DFT results

formula	system	method	remark	result
amorphous In-Ga-Zn oxide (In:Ga:Zn = 1:2:1)	O atom (neighbours Ga at 1.83 Å (which has 4 O), Ga at 1.90 Å (4 O), Zn at 2.08 Å (4 O); 2.48 Å from the defect) at an O vacancy (charge +2; the missing O was bonded to 1 In, 2 Ga and 1 Zn; nearest metals Ga at 2.4 Å, Zn at 2.5 Å, In at 2.5 Å, Ga at 2.8 Å and Ga at 3.6 Å)	r2SCAN ΔSCF	not checked against measurements; a learned potential made the glass; without the cell's charged background, about 0.2 eV higher per unit of positive charge	O 1s XPS binding energy shift vs. the mean over O atoms in the defect-free film 0.45 eV
amorphous InGaZnO4 with a low mass density of 5.24 g cm⁻³	Ga atom (with a share of the trapped electrons; neighbours O at 1.84, 1.88 and 1.89 Å; nearest metal Zn at 2.56 Å; 1.67 Å from the defect) at an O vacancy holding one H (charge -1; as H on metal; the missing O was bonded to 1 Ga and 2 Zn; nearest metals Zn at 1.3 Å, Zn at 1.6 Å, Ga at 1.7 Å, In at 3.1 Å and Zn at 3.5 Å)	HSE06 on r2SCAN geometries	such values missed their lab check; a learned potential made the glass; metals trap two of the electrons, and in HSE06 such forms are almost never as stable as charge +1	⁷¹Ga NMR quadrupolar coupling parameter C_Q -8.6 MHz; EFG asymmetry parameter η 0.54